Computed values

[r2SCAN and HSE06] SrRhTeO6 (space group #149): static permittivity = 9.9
[r2SCAN] barium hydroxybromide (space group #62): static permittivity = 9.3
[r2SCAN] neodymium oxytelluride (space group #139): static permittivity = 20.1
[r2SCAN] Zn3Mo2O9 (space group P21/m): static permittivity = 8.9